MACE-MPA-0 (machine-learned potential) run on HfTi2Cu2NiAl3 (Amm2) finished: isotropic shear modulus μ (Hill approximation) = 57.09 GPa, Young's modulus (Voigt–Reuss–Hill average) = 149.0 GPa, Poisson's ratio νH in the Hill approximation = 0.305, longitudinal acoustic velocity (polycrystalline average) = 5.556 km/s, isotropic aggregate VS = 2.943 km/s, ΘD (elastic) = 395.9 K
BLYP run on LaAg2Si2 (Fmmm) finished: density of states N(E) averaged over approximately EF ± 0.4 eV = 0.288 states/eV per atom
DFT-LDA run on In4GaP5 (I-4), -1.5% uniaxial strain along [100] finished: energy relative to the unstrained structure = 1.251 meV/atom, longitudinal stress in uniaxial tension (+) or compression (−) = -1.112 GPa
r²SCAN+D3(BJ) run on CuAsS2 (Pnma), on the lattice of CuSbS2 (remark: doubtful: the gap is so narrow that the bands may be crossed or inverted) finished: theoretical electronic band gap = 0.03 eV
MACE-MPA-0 (machine-learned potential) run on Hf2WTiSi4 (Pmm2) (remark: doubtful: it relaxed to a cell whose proportions differ from the given one's by over 8%) finished: volume = 16.5 Å^3/atom
hybrid DFT (HSE06) run on Ge5Si2C (Cmm2), at 4 GPa finished: volume = 18.1 Å^3/atom
hybrid DFT (HSE06) run on Rb5NaC2O6F2 (Pm) finished: theoretical electronic band gap = 4.73 eV
DFT (r2SCAN) run on RhCu2In (P4/mmm), +1.2% uniaxial strain along [001] finished: theoretical electronic band gap = 0.00 eV